Computed values

Compound; Space group; Case; Functional; Remark; Result
alpha-quartz germania; -; vacancy–hydrogen defect pair (Vac_Ge–H_i), ground-state structure at each charge state q; DD-r²SCAN; not checked against measurements; "relaxation volume (charge state -1, electron reservoir at the VBM) -15.6 Å³; relaxation volume in charge state -1 with the Fermi level at the conduction band minimum -23.2 Å³; formation energy shift per percent of tensile biaxial (001) strain, q = -1, at EF = EV 110 meV/%; strain derivative of the defect formation energy for uniaxial stress along [100] (tensile strain positive), charge state -1, EF at the VBM, minimum over defect orientations -21 meV/%; max ∂E_form/∂ε for [100] uniaxial stress, tension positive, maximum taken over orientations, charge state q = -1, εF = VBM 118 meV/%"
amorphous In-Ga-Zn-O (In:Ga:Zn = 5:1:6); -; "In atom (neighbours O at 2.10, 2.11, 2.12, 2.14 and 2.18 Å; nearest metal Zn at 2.96 Å; 4.4 Å from the defect) at an O vacancy (charge +1; the missing O was bonded to 1 In and 3 Zn; nearest metals Zn at 1.8 Å, In at 2.0 Å, Zn at 2.5 Å, Zn at 2.8 Å and Zn at 3.7 Å)"; HSE06 on r²SCAN geometries; "not checked against measurements; a learned potential made the glass; it may ionize in a larger cell; this method's Ga and In couplings were 30 to 70% too small in two measured radicals; the isotropic part lacks core polarization; this form is never the stable one in HSE06"; "isotropic hyperfine constant A_iso of ¹¹⁵In 52.5 MHz; principal hyperfine parameter Aii of ¹¹⁵In (smallest in magnitude) 51.1 MHz; ¹¹⁵In hyperfine interaction along the principal axis of second-strongest coupling 51.6 MHz; principal ¹¹⁵In hyperfine coupling constant of greatest magnitude 54.7 MHz"
aqueous cleavage of the Si-N bond of SiCl(OH)2-NHSiH3 (a cluster model of nitride with leftover Cl) by HF2⁻; -; 3 further explicit waters, etchant at 1 mol/L; ωB97M-V/SMD//B3LYP-D4; this method missed its lab check; "reactant-complex free energy at 25 °C, referenced to the free reactants 7.1 kJ mol⁻¹; Gibbs energy ΔG of the post-reactive complex relative to the reactants at infinite separation (25 °C) -55.4 kJ mol⁻¹"
bare Cu(111); -; "surface Cu atom (bonded to 9 Cu, and to S of the adsorbate; 0.1 Å above the adsorbate-free surface's top heavy atom) beside intact adsorbed MeSH, coverage 1.14 per nm²"; RPBE ΔSCF on r²SCAN+rVV10 geometries; its lab check passed, but had no case like this; "Cu 2p3/2 XPS peak position on a Fermi-referenced binding-energy scale calibrated with one measured line 932.81 eV; ΔEB(Cu 2p3/2) relative to the substrate line 0.00 eV"
the gas-phase dissociation BH(NEtMe) → B(NEtMe) + H; -; -; ωB97M-V//ωB97X-D3(BJ); not checked against measurements; bond strength (BDE, 0 K) 2.86 eV
gas-phase reaction Si(CH3)3(NHSi(CH3)3) + cyclo[NHSiH2NHSiH2] → Si(CH3)3(NHSiH2NHSiH2NHSi(CH3)3); -; "second reactant: a molecular model of a silazane ring of two Si; surface modeled: silicon nitride"; PBE0-D3(BJ)//ωB97X-D3(BJ); "not checked against measurements; a structure keeps a stray imaginary mode"; activation enthalpy ΔH‡ at 298 K for the singlet pathway from isolated reactants 66.1 kJ mol⁻¹
Mn-doped Σ9 (221)[1-10] symmetric tilt grain boundary in fcc Ir; -; solute in place of Ir, solute density per area 2.25 nm⁻²; r²SCAN + Landauer transport; "this method missed its lab check on pure metals' clean boundaries; what a magnetic solute adds depends strongly on the functional; may not be converged"; "ΔRA relative to the clean boundary 0.131 fΩ m²; specific resistance (resistance × area) 0.766 fΩ m²; mean electron reflection probability 60.0 %; Landauer G/A 0.7836 ×10¹⁵ S/m²"
decomposition of adsorbed SiO to O and Si adatoms over nickel-terminated delta-Ni2Si(100) (lattice constants ordered b < a < c); -; -; harmonic transition-state theory on rev-vdW-DF2; this method missed its lab check on barriers; "log10 of the rate constant of the forward reaction in s⁻¹ at 200 °C 5.0; log10 of the rate constant of the forward reaction in s⁻¹ at 300 °C 6.4; log10 of the rate constant of the forward reaction in s⁻¹ at 400 °C 7.4; log₁₀ of the surface reaction probability per collision from the gas phase at 300 °C 0.0"
KNb4O6; P4/mmm; r2SCAN-relaxed structure; LAK; -; "ballistic-limit conductance per cross-sectional area, current crossing the (001) plane 0.321 ×10¹⁵ S/m²; ballistic-limit conductance per cross-sectional area, current crossing the (100) plane 0.350 ×10¹⁵ S/m²; ballistic-limit conductance per cross-sectional area, current crossing the (110) plane 0.303 ×10¹⁵ S/m²; ballistic-limit conductance per cross-sectional area, current crossing the (101) plane 0.371 ×10¹⁵ S/m²; ballistic-limit conductance per cross-sectional area, current crossing the (111) plane 0.335 ×10¹⁵ S/m²"
polar orthorhombic HfO2 (space group Pca2_1) with 3.12% of the cations replaced by Al and 3.12% by V; -; zero stress, single Hf30AlVO64 SQS, single domain, axis 1 ∥ long axis, axis 3 ∥ P (fluorite reference); LDA; not checked against measurements; "e33 -1.69 C/m2; e31 -2.20 C/m2; e32 -1.74 C/m2; e15 -0.30 C/m2; e24 0.79 C/m2"
gaseous Ni(OAc)2; -; name: bis(acetato)nickel; binary-encounter-Bethe (BEB) theory on Hartree-Fock orbitals with an ωB97M-V threshold; "not checked against measurements; Hartree-Fock's electronic state may differ from DFT's; a ground state's spin is unsure"; "12 eV total electron ionisation (EI) cross-section 0.287 Å²; 15 eV total electron ionisation (EI) cross-section 1.11 Å²; 20 eV total electron ionisation (EI) cross-section 3.72 Å²; 30 eV total electron ionisation (EI) cross-section 8.65 Å²; 50 eV total electron ionisation (EI) cross-section 13.7 Å²; 70 eV total electron ionisation (EI) cross-section 15.5 Å²"
CH3CCHC(CH2)O(ads) on (Co,Si)-terminated CoSi(100) (Si precoverage = 15.4 atoms/nm²); -; slab area 1.17 × 10⁻¹⁴ cm² per cell; rev-vdW-DF2; the surface itself rearranges; "d_min(C–Si), adsorbate C to surface Si 1.96 Å; d_min(O–Si), adsorbate O to surface Si 1.69 Å; length of the longest C-C bond within the adsorbed species 1.53 Å; r(C–O) within the adsorbate 1.38 Å"
clean W(110) surface; -; "tetrakis(tert-butoxo)hafnium adsorbed on a full inhibitor layer of acetylacetone (enol) (bound by Hacac → C5H7O2* + ½ H2; 2.7 per nm²), less one molecule per cell,, 1.48 nm² of surface per supercell"; r²SCAN+rVV10; not checked against measurements; molecular adsorption energy (negative if bound) -1.08 eV
wurtzite aluminum nitride; P6_3mc; oxygen atom occupying a nitrogen lattice site (O_N), charge 0, spin 1/2, about Cs symmetry, nucleus: O with 4 Al at 1.85 to 2.03 Å, part of the defect, 2.03 Å from the atom with the most spin; r²SCAN on HSE06 geometries; "this charge is never the stable one; in a test radical the isotropic part was over 25% off the all-electron value"; "isotropic hyperfine parameter a for ¹⁷O -242 MHz; uniaxial hyperfine constant b of the oxygen-17 nucleus (A∥ = a + 2b) -9.35 MHz"
charge-compensated Sc-doped tetragonal Hf0.5Zr0.5O2 (P42/nmc) with Sc on 6.25% of cation sites and vacancies on 1.56% of O sites; -; polar-phase (111) in-plane lattice, ε∥ = 0%, this phase in its lowest-energy epitaxial orientation, single quasirandom Hf15Zr15Sc2O63 supercell; PBEsol; not checked against measurements; "smallest of the three pseudocubic lattice parameters 5.054 Å; bpc (apc ≤ bpc ≤ cpc) 5.056 Å; longest cell edge in the pseudocubic setting 5.162 Å"
hcp Ru (22-45)[1-100] symmetric tilt grain boundary; -; -; RPBE; the same calculation in r2SCAN missed its lab check; σGB (grain boundary energy) 1.822 J m-2